Compound, Case, Functional, Remark, "Infrared intensity (per cell, field normal to the surface) [km/mol]"
OH-terminated α-cristobalite SiO2(101) with 4.9 single Si-OH groups per nm², "band of the antisymmetric Al-Cl stretch of Cl bonded to Al (mixed with the Al-O stretch of OH bonded to Al and Si; one mode per cell) at the reacting site after the step O-SiMe3* + AlCl3 → O-AlCl2* + SiMe3Cl (earlier: SiMe3(NMe2) binds at O-H and loses NMe2 as HNMe2), 1.6 nm² cell", r2SCAN+rVV10, "not checked against measurements; the product may have lower forms; less sure, as it couples to atoms that were held", 2.1